With r2SCAN, we obtain for MgFeCr4O8 (Imm2) a largest spin moment on one atom of 3.580 μB.